DFT results

DFT-r2SCAN predicts that an O atom (bonded to 2 In, 1 Ga and 1 Zn; 2.58 Å from the defect) at an O vacancy holding one H (charge -1; as H on metal; the missing O was bonded to 1 In, 2 Ga and 1 Zn; nearest metals Ga at 1.8 Å, In at 1.9 Å, Ga at 2.3 Å, Zn at 2.3 Å and Ga at 3.5 Å) in amorphous In-Ga-Zn-O (In:Ga:Zn = 3:2:1) (remark: such values missed their lab check; a learned potential made the glass; metals trap two of the electrons, and in HSE06 such forms are almost never as stable as charge +1) has a NQCC C_Q for ¹⁷O of -2.05 MHz and a η<sub>Q</sub> of 0.77.
LAK with a full core hole on r2SCAN geometries predicts that an O atom (neighbours Ga at 1.93 Å (which has 4 O), Zn at 2.09 Å (5 O), In at 2.15 Å (5 O), In at 2.18 Å (6 O)) in amorphous In-Ga-Zn-O (In:Ga:Zn = 5:1:3) (defect-free, melt-quenched sample 2, broadened by 1 eV, energy scale aligned to the experimental peak of ZnO) (remark: such values missed their lab check; a learned potential made the glass) has an oxygen K-edge XAS onset (0.25 Mb cross-section threshold) of 532.19 eV, an O K-edge XAS intensity-weighted average energy (IWAE, 528–548 eV) of 538.28 eV, a 1st peak energy in O K-XANES (of 3 peaks) of 534.4 eV, an energy of the 2nd of 3 peaks in the O K-edge XANES of 536.4 eV and an O K-edge XANES peak position (peak 3 of 3) of 539.5 eV.
DFT-r2SCAN gives Au on B's site at the B core of the 90° Shockley partial in BAs (F-43m) (Burgers vector 1/6⟨112⟩, line along ⟨110⟩, glide plane (111), core structure: glide set, with the double-period reconstruction, one defect per 13.5 Å of line) (remark: this method missed its lab check in Si) a binding energy to the dislocation in charge state +1 (positive = attractive) of 2.47 eV and a binding energy to the dislocation in charge state 0 (positive = attractive) of 2.21 eV.
DFT-HSE06 predicts that a hafnium–oxygen divacancy (V<sub>Hf</sub>–V<sub>O</sub>) in baddeleyite-type HfO<sub>2</sub> (3-coordinate O site, mean O–Hf bond length 2.08 Å, spin-only moments 0 μB (charge 0) and 1 μB (charge -1), charge 0 in a higher-lying local minimum) (remark: one charge is never the lowest (negative U)) has a (-1/0) charge transition level above the VBM of 1.85 eV and a (-1/0) charge transition level below the CBM of 3.87 eV.